Simulation summary

Formula & Symmetry & Case & Method & Remark & Result & experiment \\
\hline
Ge$_6$SeTe$_5$ & Cm, No. 8 & under biaxial strain of +1% in the (001) plane & r2SCAN meta-GGA & - & lattice parameter a 7.815 angstrom; b-axis lattice constant 4.192 angstrom; length of lattice vector c 20.24 angstrom; ρ$_{calc}$ 5.779 g cm⁻³; average nearest-neighbour interatomic distance 2.751 angstrom; minimum distance from Ge to its nearest neighbors 2.583 angstrom & - \\
AuInSb$_2$ & P3m1, No. 156 & - & DFT (PBEsol) & - & E$_{form}$ 0.11 eV/atom & - \\
HgGa2As2 & Cmmm & - & MS2 & doubtful: it includes the strain energy of another functional's geometry & E$_{form}$ 0.08 eV/atom & - \\
A-lanthana & - & +1% strain applied along the [11-20] axis & MACE-MPA-0 (machine-learned potential) & - & wavenumber of the lowest-lying optical phonon at the Brillouin zone centre (negative if imaginary) 90.29 1/cm & - \\
CsPbCl$_3$ (cesium lead trichloride) & I4/mcm, No. 140 & - & HSE06 hybrid DFT & - & calculated smallest valence-to-conduction band gap at the same k-point 3.154 eV & - \\
Ge$_4$C & C2/m, No. 12 & - & DFT (PBE) & doubtful: it includes the strain energy of another functional's geometry & E$_{form}$ 0.41 eV/atom & - \\
VS$_2$ (vanadium disulfide) & - & two-dimensional crystal, uniaxially strained by +1.5% along a shortest lattice vector, transverse dimensions unchanged & PET-OMat-S (machine-learned potential) & - & strain energy 1.661 meV atom⁻¹; uniaxial stress (tension positive) 1.181 N/m & - \\
stishovite (SiO2) & P42/mnm & - & rSCAN & doubtful: it includes the strain energy of another functional's geometry & E − E(Imma) 118.7 meV atom⁻¹ & - \\
sulvanite copper niobium sulfide & P-43m, No. 215 & +1% strain applied along the [001] axis & HSEsol & - & calculated smallest valence-to-conduction band gap at the same k-point 3.147 eV & - \\
Ag$_2$Te (silver(I) telluride) & Cmce, No. 64 & - & r2SCAN meta-GGA & - & calculated band gap E$_g$ 0.00 eV & Ag2Te (P21/c): band gap 0.06 eV \\
MoTa$_2$Si$_6$ & I4/mmm, No. 139 & - & DFT-LDA & - & density of states within about 0.2 eV of the Fermi energy 0.228 states/eV per atom & - \\
ordered In$_{0.5}$Ga$_{0.5}$S$_{0.5}$Se$_{0.5}$ & - & two-dimensional crystal, biaxial in-plane strain ε = +3% & DFT (PBEsol) & - & strain energy 13.40 meV atom⁻¹; average in-plane stress (tensile positive) 2.120 N/m & - \\